compound, space group, theory, bulk elastic modulus [GPa]
Ba2TaSe2S2, "I4/mmm, no. 139", r²SCAN+rVV10, 65
CeAuIn, P-62m, r2SCAN meta-GGA, 78
ordered Zr1.5Ti0.5Pd, "P4mm, no. 99", r2SCAN meta-GGA, 134
AgZn2GaSe4, I-42m, r2SCAN meta-GGA, 62
C3H3NO2S2, "P2_1/c, no. 14", r²SCAN+rVV10, 17
La2AgAu3Si4, "P-4m2, no. 115", r2SCAN meta-GGA, 111
Cu2TiF8, "C2/m, no. 12", r2SCAN meta-GGA, 64
Sc4N, "C2/c, no. 15", r2SCAN meta-GGA, 77
ghiaraite (CaCl2·4H2O), -, r²SCAN+rVV10, 32
Sr2Ag5Zn5, "Pmmm, no. 47", r2SCAN meta-GGA, 68
Sr2CaNi9, "R-3m, no. 166", r2SCAN meta-GGA, 102
ordered Hf2.5Zr2.5Sn3, "Amm2, no. 38", r2SCAN meta-GGA, 116
CuTaS3, "Pnma, no. 62", r2SCAN meta-GGA, 49
Ag6TaF12, "R-3, no. 148", r2SCAN meta-GGA, 44
Na3TiCl6, P21/c, r²SCAN+U, 25
Y3Rh2Cu, P4/mmm, r2SCAN meta-GGA, 98